Calculated properties

Formula  Symmetry  Case  Method  Remark  Result
amorphous oxide with a metal composition of In:Ga:Zn = 2:3:1  -  O atom (bonded to 1 Ga and 2 Zn; 3.25 Å from the defect) at an O vacancy holding two H (charge +2; as one H on metal and a hydroxyl; the missing O was bonded to 1 In and 2 Ga; nearest metals Ga at 1.9 Å, In at 1.9 Å, Ga at 3.1 Å, Ga at 3.2 Å and Ga at 3.6 Å)  r²SCAN  not checked against measurements; a learned potential made the glass; includes a lasting rearrangement of the glass; without the cell's charged background, about 0.2 eV higher per unit of positive charge; with the core hole its sign may differ  initial-state O 1s binding-energy shift (relative to its element's mean in the defect-free film) -0.88 eV; initial-state O 1s binding-energy shift (relative to the same atom without the defect) -0.06 eV
beta-trisilicon tetranitride  -  Rh interstitial, charge +2, spin 1/2, about Ci symmetry  r2SCAN on HSE06 geometries  -  net spin on all the N atoms 0.22 electrons; net spin on all the Rh atoms 0.78 electrons; net spin on all the Si atoms 0.00 electrons
amorphous InGaO_x (In/Ga = 1/5)  -  Ga atom (bonded to 4 O; 3.85 Å from the defect) at an O vacancy holding one H (charge -1; as H on metal; the missing O was bonded to 1 In and 2 Ga; nearest metals In at 1.9 Å, Ga at 2.0 Å, Ga at 2.8 Å, Ga at 3.5 Å and Ga at 3.6 Å)  r²SCAN  not checked against measurements; a learned potential made the glass; it may ionize in a larger cell; metals trap two of the electrons, and in HSE06 such forms are almost never as stable as charge +1; without the cell's charged background, about 0.2 eV higher per unit of positive charge; with the core hole its sign may differ  initial-state Ga 1s binding-energy shift (relative to its element's mean in the defect-free film) -0.24 eV; initial-state Ga 1s binding-energy shift (relative to the same atom without the defect) -0.04 eV
the reaction SiH3CH3* → CH3* + SiH3* on Co/Si-terminated CoSi(100) precovered with 13.7 Si per nm²  -  1.17 nm² cell  optB88-vdW//rev-vdW-DF2  the same calculation in rev-vdW-DF2 missed its lab check on clean surfaces' barriers  activation barrier from the adsorbed reactant 1.86 eV; reverse activation barrier from the separately adsorbed products 2.97 eV; energy of the transition state relative to the gas-phase reactant 1.44 eV
amorphous Al2O3 (bare surface)  -  etch step CH3Cl(g) → CH3 (on 1 O) + Cl (on 1 Al), with the surface's O-Al and O-Al formed, and O-Al parted (CH3Cl breaking its C-Cl bond), 1.11 nm² cell  HSE06-D3(BJ)//r2SCAN+rVV10  not checked against measurements; one patch of a glass that a learned potential made  activation barrier (from the adsorbed state) 1.19 eV; transition-state energy (relative to the separated reactants) 0.36 eV; reverse barrier 1.99 eV
rutile TiO2  P42/mnm  Tc on Ti's site, charge -2, spin 3/2, about Cs symmetry, nucleus: O with 3 Ti at 1.87 to 2.03 Å, 4.58 Å from the atom with the most spin  PBEsol on HSE06 geometries  this charge is never the stable one; the sign means little, as η is near 1  quadrupole coupling eQVzz/h of ¹⁷O 0.87 MHz
OH-covered amorphous SiO2 (4.1 nm⁻²)  -  etch step (*O)3Si(OH) + HF(g) + HF(g) → (*O)3SiF + HF(g) + H2O(g) (HF replacing OH, with a second HF as the proton's relay), at a site where one Si atom starts bonded to O at 1.59, O at 1.61, O at 1.64, O at 1.65 Å, 1.45 nm² cell  HSE06-D3(BJ)//r2SCAN+rVV10  r2SCAN+rVV10 missed its lab check on barriers; one patch of a glass that a learned potential made; one site of one small amorphous model; the surface is metastable, as it has a lower form  activation barrier (from the adsorbed state) 1.40 eV; transition-state energy (relative to the separated reactants) 0.04 eV; reverse barrier (from the adsorbed products) 0.84 eV; overall barrier (largest rise from any state to a later one, desorption included) 1.40 eV
HfO2(-111) (monoclinic, hydroxylated, 2.3 terminal OH + 2.3 bridging OH + 2.3 H2O per nm²)  -  surface O atom (bonded to O and 3 Hf; 2.5 Å below the adsorbate-free surface's top heavy atom; one of 2 alike) beside reacted XeF2 (split into Xe (with no bond to the surface) and 2 × F (on Hf)), coverage 0.76 per nm²  HSE06 ΔSCF on r2SCAN+rVV10 geometries  its lab check passed, but had no case like this; other products may be lower; less sure, as electrons probably drifted into a level that the hole pulls down  core-level O 1s binding energy (from the vacuum level of the adsorbate-free surface, calibrated to one measured line) 537.34 eV; core-level O 1s binding-energy shift (relative to the substrate's own line) 2.62 eV
the reaction Mo((CH3)3CN)2(N(CH3)2)2* → Mo((CH3)3CN)2(N(CH3)2)* + N(CH3)2* on Mo(110) precovered with 24.0 B per nm²  -  1.75 nm² cell  harmonic transition-state theory on RPBE//rev-vdW-DF2  the search may have missed a lower arrangement of the layer; may be too fast, as any rise to the separated fragments isn't counted  log10 of the forward rate constant in s⁻¹ (200 °C) 10.3; log10 of the forward rate constant in s⁻¹ (300 °C) 10.8; log10 of the forward rate constant in s⁻¹ (400 °C) 11.2; log10 of the reaction probability per collision from the gas (300 °C) -11.0
the reaction COH* → CO* + H* on Al/Cu-terminated η2-CuAl(001) (axes b < c < a)  -  -  RPBE//rev-vdW-DF2  not checked against measurements  reaction energy (each species adsorbed separately) -1.13 eV
reaction Ir(C2H4)2(acac)* → Ir(C2H4)(acac)* + C2H4* on Ir(111) precovered with 15.5 Zn per nm²  -  1.61 nm² cell, acac: acetylacetonate  harmonic transition-state theory on r2SCAN+rVV10//rev-vdW-DF2  the same calculation in rev-vdW-DF2 missed its lab check on clean surfaces' barriers; may be too fast, as any rise to the separated fragments isn't counted  log10 of the forward rate constant in s⁻¹ (200 °C) 6.9; log10 of the forward rate constant in s⁻¹ (300 °C) 8.2; log10 of the forward rate constant in s⁻¹ (400 °C) 9.1; log10 of the reaction probability per collision from the gas (300 °C) -1.5
Ta (elemental tantalum)  Im-3m  randomly distributed Ir_Ta substitutional defects, 12.0 per 100 lattice sites, atoms at rest, averaged over directions  PBEsol + Kubo-Greenwood  -  residual resistivity 29.8 μΩ cm; residual resistivity per defect concentration 2.5 μΩ cm per % of sites
otherwise clean GaN(11-20)  -  reaction H2O(g) + Cl* → OH* + HCl(g) (exchange with a surface group; the molecule's H atom bonds to the surface group's Cl atom, and the rest of the molecule stays on the surface) at a surface Ga atom, a neighbouring N bears H, 1.14 nm² cell  rev-vdW-DF2//r2SCAN+rVV10  not checked against measurements; no saddle was found; the barrier may be largely the molecule's release from another site  activation barrier (from the adsorbed state) 2.09 eV
C2H6 on the unpassivated, Ti-terminated (111) surface of TiN  -  coverage 1.08 per nm², reacted: split into C2H2 (on Ti) and 4 × H (on Ti), 4 C-H bonds opened  r2SCAN+rVV10  this method missed its lab check; the slab's magnetism is unchecked; the slab's magnetism is probably much exaggerated; other products may be lower  reactive adsorption energy from the gas (negative if exothermic) -5.44 eV
yttrium-substituted tetragonal HfO2 (P42/nmc) with a cation doping level of 12.5%, a compensating vacancy concentration of 3.12% of O sites and sequential dopant filling of adjacent cation layers parallel to (010) of the ferroelectric phase  -  stress-free, Hf28Y4O62 cell  r2SCAN+rVV10  this method missed its lab check; the tetragonal cell is distorted, and is tetragonal only on average  energy relative to the polar Pca21 phase -0.8 meV per formula unit
Rh(111) (clean surface)  -  ordered monolayer of the phosphonic acid C8H19O3P (R-PO(OH)2 → RPO3H* + ½ H2, R = octyl), 3.22 molecules per nm², 1 per cell  r2SCAN+rVV10 on rev-vdW-DF2 geometries  not checked against measurements  reaction energy per molecule (from the uncoated surface and the gas, negative if favourable) -2.34 eV; work function of the uncoated surface 5.26 eV
beta-carborundum  -  Li substitutional on C, charge +1, 2 unpaired electrons, Li relaxed off the site, like an interstitial beside a vacancy, no free-carrier scattering, 1e20 defects/cm³  PBEsol (partly with r2SCAN force constants) + T-matrix and Boltzmann transport  the same calculation in r2SCAN missed its lab check on dopants that give free carriers; the defect's scattering is probably a little low; leaves out scattering by the defect's spin or reorientation; from a small supercell, whose images affect the defect strongly; rough, as an atom is too loosely held to be harmonic; sensitive to a small gap between the defect's levels  mean phonon-defect scattering rate from the force-constant change alone (2 THz) 28 ns⁻¹; mean phonon-defect scattering rate from the force-constant change alone (3 THz) 67 ns⁻¹; mean phonon-defect scattering rate from the force-constant change alone (4 THz) 280 ns⁻¹; mean phonon-defect scattering rate from the force-constant change alone (6 THz) 170 ns⁻¹; mean phonon-defect scattering rate from the force-constant change alone (8 THz) 150 ns⁻¹; mean phonon-defect scattering rate from the force-constant change alone (12 THz) 170 ns⁻¹
gaseous MgH(OiPr)  -  name: hydrido(isopropoxo)magnesium  G0W0@ωB97X-D3(BJ)//ωB97X-D3(BJ)  not checked against measurements  binding energy of occupied level 8 (counted from the highest, with levels of like energy grouped) 15.9 eV; binding energy of occupied level 9 (counted from the highest, with levels of like energy grouped) 18.9 eV; binding energy of occupied level 10 (counted from the highest, with levels of like energy grouped) 22.2 eV; binding energy of occupied level 11 (counted from the highest, with levels of like energy grouped) 24.0 eV; binding energy of occupied level 12 (counted from the highest, with levels of like energy grouped) 29.4 eV
reaction Ti(N(CH3)2)2Cl2* → Ti(N(CH3)2)2Cl* + Cl* on Si-terminated C54-TiSi2(111) precovered with 8.8 Si per nm²  -  1.36 nm² cell  harmonic transition-state theory on RPBE//rev-vdW-DF2  DFT didn't follow the whole path; may be too fast, as any rise to the separated fragments isn't counted  log10 of the reaction probability per collision from the gas (300 °C) -15.5
amorphous oxide with a metal composition of In:Ga:Zn = 1:1:4  -  O atom (bonded to 2 In and 2 Zn; 2.74 Å from the defect) at interstitial H (charge -1; as H on metal; nearest metals In at 1.8 Å, In at 2.1 Å, Zn at 2.2 Å, Zn at 2.4 Å and Zn at 3.2 Å)  HSE06 on r2SCAN geometries  such values missed their lab check; a learned potential made the glass; usually not the lowest form at this charge; the sign means little, as η is near 1  quadrupole coupling C_Q of ¹⁷O 1.51 MHz
AlGaSb2  P-4m2  C interstitial, an ordered alloy  DD-RSH-CAM  a charge may not be stable; a lower state may be missing; this method missed its lab check  lowest stable charge -2 e
thermal ALD of ruthenium on (10-15)-oriented ruthenium by sequential exposure to Ru(acac)2(CO)2 and H2O  -  doses: 10 Pa for 2 s then 100 Pa for 10 s, with 5 s purges, acac: acetylacetonate  a mean-field microkinetic model on optB88-vdW//rev-vdW-DF2 (worse than guessing on published processes)  this model missed its lab check; every site acts as a step edge in the model; the model has no sink for the precursor's carbon, so any that stays limits growth; no growth of Ru; that may be false, as this functional puts deposition too far uphill  net Ru growth per cycle (200 °C) 0.0079 atoms/nm²
a-InGaZnO4 surface at a coverage of 6.9 OH/nm²  -  band of the Hf-O stretch of OH bonded to Hf and In (one mode per cell) at the reacting site before the step O-HfCl3* + H2O → O-HfCl2(OH)* + HCl (earlier: HfCl4 binds at O-H and loses Cl as HCl), 1.2 nm² cell  rev-vdW-DF2  such values missed their lab check in r2SCAN+rVV10; one small patch, and a learned potential made the glass; other bonds also changed, which the equation doesn't show  harmonic wavenumber 582 cm-1
hydrogenated amorphous silicon carbide (SiC:H) with 42% H (modelled as Si40C44H60)  -  reaction Si-H + CH3OH → Si-OCH3 + H2 of one molecule with one Si-H bond, at one 1.5 Å bond picked for a low transition state and for a low product, with the attacked Si bonded to 1 H and 3 C, and the leaving H to 1 Si, with the molecule beside it, before it reacts  r2SCAN+rVV10  the glass is a bond-switching model  distance from the attacked Si to the leaving H 1.50 Å; distance from the attacked Si to the molecule's O 3.78 Å; distance from the molecule's O to the transferred H 0.97 Å; distance from the leaving H to the transferred H 2.20 Å